intergranular diffusion of rhenium along the Σ3(111)[11̄0] symmetrical tilt boundary of bcc molybdenum by r2SCAN (remark: this method missed its lab check) -> E_m of the Re–vacancy complex on Mo sites, ∥ [11̄0] 1.57 eV, E_m of the Re–vacancy complex on Mo sites, ∥ [112̄] 2.02 eV, E_m of the Re interstitial/interstitialcy along [11̄0] 1.41 eV, E_m of the Re interstitial/interstitialcy along [112̄] 1.42 eV